{"compound": "PtPd5Si3", "space_group": "Amm2", "method": "GGA-PBE", "V/N [A^3/atom]": 14.6}
{"compound": "Sr2Ag2AsPb", "space_group": "P-6m2", "method": "GGA-PBEsol", "ΔEf [eV atom⁻¹]": -0.54}